{"formula": "Pt2FeCuF12", "sg": "No. 2", "case": "under uniaxial strain of -1.5% in the [100] direction", "xc": "MACE-MPA-0 (machine-learned potential)", "energy relative to the unstrained cell [meV/atom]": 0.371, "uniaxial stress, positive in tension [GPa]": -0.565}
{"formula": "GaInO3", "sg": "No. 148", "case": "under uniaxial strain of -0.8% in the [1-100] direction", "xc": "PBE", "energy relative to the unstrained cell [meV/atom]": 0.585}
{"formula": "PdFe", "sg": "No. 166", "case": "(0001) in-plane biaxial strain of -2%", "xc": "MACE-MPA-0 (machine-learned potential)", "energy relative to the unstrained cell [meV/atom]": 13.06, "mean in-plane stress, positive in tension [GPa]": -7.832}
{"formula": "MnS2", "sg": "No. 58", "case": "(001) in-plane biaxial strain of +4.5%", "xc": "SevenNet-l3i5 (machine-learned potential)", "energy relative to the unstrained cell [meV/atom]": 27.68, "mean in-plane stress, positive in tension [GPa]": 6.831}